Computed values

Formula & Space group & Case & Functional & Remark & Result \\
\hline
orthorhombic Ag2Tl2GeTe4 & Fmm2, orthorhombic & (010)-oriented surface & r2SCAN+rVV10 & - & surface energy 0.29 J/m2 \\
orthorhombic GaSr4Sb & Pmn21, orthorhombic & - & r2SCAN+rVV10 & - & bulk modulus 26 GPa \\
Zn12Ge5SiO24 & P1 & - & r2SCANh & - & calculated least direct gap 3.83 eV; calculated band gap with spin-orbit coupling 3.83 eV; density 4.73 g/cm³; energy above competing phases 5 meV/atom \\
Fe8Ga & R-3 & (0001) surface & r²SCAN & - & surface energy 2.55 J/m2 \\
monoclinic Al2InSb3 & Cc, monoclinic & - & HSEsol & - & net moment 0.00 μB/atom \\
tetragonal BeHg3Te4 & I-42m, tetragonal & - & r²SCAN & - & net moment 0.00 μB/atom \\
tetragonal CoSr3ON2 & P4/mmm, tetragonal & - & r²SCAN & - & bulk modulus 80 GPa \\
orthorhombic Ga2SbTe3 & Immm, orthorhombic & (010)-oriented surface & RPBE & - & work function 4.50 eV \\
cubic BeZn3Te4 & P-43m, cubic & - & HSE06 & - & calculated band gap 2.73 eV \\
Pt2CuZn & P4/mmm & - & r²SCAN & - & bulk modulus 205 GPa \\
orthorhombic NiSmSi3 & Cmmm, orthorhombic & (010)-oriented surface & r²SCAN & on the Ni side of (010), C next to Ni, H to Ni and Si & energy of CH4's fragments side by side in r2SCAN 0.97 eV \\
cubic In2Ru & Fm-3m, cubic & (110)-oriented surface & r²SCAN & - & work function 4.33 eV \\
TiSiO4 & F-43m & - & DD-r2SCANH & - & excess of the least direct gap over the band gap by DD-r2SCANH 0.26 eV \\
rhombohedral ScAgSe2 & R3m, rhombohedral & - & HSE06 & - & calculated least direct gap 2.41 eV; calculated band gap with spin-orbit coupling 1.52 eV \\
orthorhombic Cu2Mg2Ca & Cmmm, orthorhombic & (131)-oriented surface & r²SCAN & - & surface energy 0.90 J/m2 \\
C49 hafnium disilicide & - & - & a learned potential, on slabs that it relaxed and DFT didn't & - & mean surface energy of the equilibrium shape, from slabs that a learned potential relaxed and DFT didn't 1.87 J/m²; share of the equilibrium shape on its main form of face, from slabs that a learned potential relaxed and DFT didn't 17 %; flatness of the equilibrium shape, from slabs that a learned potential relaxed and DFT didn't 1.143; elongation of the equilibrium shape, from slabs that a learned potential relaxed and DFT didn't 1; sphericity of the equilibrium shape, from slabs that a learned potential relaxed and DFT didn't 0.96 \\
tetragonal VCa11Sr4O16 & I4/mmm, tetragonal & - & r²SCAN & - & volume 14.4 Å³/atom \\
TiSeI & P21/m & - & r2SCAN+rVV10 & - & density 5.19 g/cm³; energy above competing phases 20 meV/atom; cohesive energy 4.19 eV/atom \\
orthorhombic Al4Ag4Sc3 & Immm, orthorhombic & - & r²SCAN & - & energy of formation -0.27 eV/atom \\
orthorhombic InTi3O & Cmcm, orthorhombic & - & r²SCAN & - & elongation of the equilibrium shape 1.01; flatness of the equilibrium shape 1.03; share of the equilibrium shape on its main form of face 28 %; mean surface energy of the equilibrium shape 1.703 J/m²; formation energy of a 5 nm particle -1.070 eV per atom; sphericity of the equilibrium shape 0.95 \\
trigonal IrSc2O6 & P321, trigonal & - & r²SCAN & - & volume 11.7 Å³/atom \\
monoclinic Cd3TeS2 & Cc, monoclinic & - & the study of doping limits (r2SCAN+rVV10, against HSE06's band edges) & - & n-type doping limit below the conduction-band bottom -0.628 eV; p-type doping limit above the valence-band top -0.05 eV \\
orthorhombic CdGdRbSe3 & Cmcm, orthorhombic & (130)-oriented surface & r2SCAN+rVV10 & - & surface energy 0.46 J/m2 \\
orthorhombic RhLa3Sb & Pnma, orthorhombic & neutral antimony monovacancy & r2SCAN+rVV10 & - & change of the net moment by a vacancy 0.00 μB \\